compound  space group  case  theory  remark  result
BaZn2Si2(100) slab  I4/mmm, tetragonal  6.7 Å slab  r2SCAN  -  work function 3.49 eV
BaIrO3  P63mc  -  HSE06  doubtful: it includes the strain energy of another functional's geometry  E_f -1.63 eV/atom
ordered Sn0.2Ge0.8S0.6Te0.4  R3m, rhombohedral  -  PET-OMAD-S (machine-learned potential)  -  volume per atom 22.9 Å³/atom
MgPd4As2  P1, triclinic  -  rev-vdW-DF2  -  electronic density of states near the Fermi level (within about 0.4 eV) 0.404 states/eV per atom
Hf4ZnAlN2(11-20) slab  P-6m2, hexagonal  8.0 Å slab  HSE06  -  computed energy band gap 0.00 eV
NaO4I  C2/c, monoclinic  substitutional Ca impurity at the Na site (CaNa), substitution level 1/4  r2SCAN  -  energy of substitution -3.01 eV
Cs2NaYCl6  Fm-3m  -  PBEsol  -  longitudinal wave speed cL in a polycrystal 3.350 km s⁻¹; vt (polycrystal) 1.885 km s⁻¹; θD from elastic constants 200.6 K
TiTaW2(110) slab  F-43m, cubic  9.0 Å slab  HSE12s+SOC  -  computed energy band gap 0.00 eV
HfSnS2Te2  P3m1, trigonal  neutral S-site vacancy (VS) (site 1 of 4), periodic cell with 36 atoms  rVV10  -  electronic density of states near the Fermi level (within about 0.4 eV) 0.499 states/eV per atom
Co5Si(101) slab  P4/mmm, tetragonal  9.9 Å slab  LDA  doubtful: it includes the strain energy of another functional's geometry  surface energy per unit area 3.04 J/m^2
Ru2GaB  C2/c, monoclinic  substitutional Cu impurity at the Ru site (CuRu), substitution level 1/12  PBEsol  -  energy of substitution 1.17 eV
CaMgSc4O8  R3m  Ba substituting for Ca, 1 in 4  r²SCAN+rVV10  -  energy of substitution 3.32 eV
Sr2SeH2  C2/m, monoclinic  -  HSE06  -  me* 0.40 m_0
Rb3NbSe3Te  Cmc21  -  PBEsol  -  computed energy band gap 1.58 eV
Pd5Se(100) slab  C2/m, monoclinic  7.7 Å slab  r2SCAN  -  mean nearest-neighbor separation 2.515 Å; slab thickness between the outermost nuclei 6.380 Å; separation of the closest pair of atoms 2.367 Å
Mg4CuO5  I4/mmm  -  PBEsol  -  electronic density of states near the Fermi level (within about 0.4 eV) 0.173 states/eV per atom; spin polarisation of the electronic states near the Fermi level -28.61 %; maximum site-projected spin moment 0.490 Bohr magnetons
MoPdSe4  P21/c, monoclinic  -  revTPSS  -  electronic density of states near the Fermi level (within about 0.4 eV) 0.588 states/eV per atom
WCl3Br  C2/m, monoclinic  substitutional I impurity at the Cl site (ICl) (2-fold site), with 2.78% iodine  CAM-B3LYP  -  computed width of the largest electronic gap close to EF 3.890 eV; computed HOMO-LUMO energy gap ΔEHL 3.890 eV
TiAlTa2C4  P2/m, monoclinic  neutral Ti antisite on the Al site (TiAl), periodic cell with 32 atoms  r²SCAN-L  -  electronic density of states near the Fermi level (within about 0.4 eV) 0.244 states/eV per atom
W2MoS5Te  P3m1  neutral S vacancy (site 3 of 5), 36-atom cell  r²SCAN+rVV10  -  net μ_spin per cell 0.079 Bohr magnetons; maximum site-projected spin moment 0.026 Bohr magnetons
ordered K0.5Rb1.5TeBr4I2  Pm, monoclinic  -  HSE06  -  volume per atom 40.6 Å³/atom
Mg4ScZn5  P4/mmm  -  LDA  doubtful: it includes the strain energy of another functional's geometry  E_f -0.14 eV/atom
LiMgN  F-43m  -  HSE06  -  volume per atom 10.1 Å³/atom
Sr4Mg3Ag  -  (110) film, about 11 Å thick (on the ordered crystal's own axes), with Ba for the outermost Sr  PBEsol  -  computed energy band gap 0.00 eV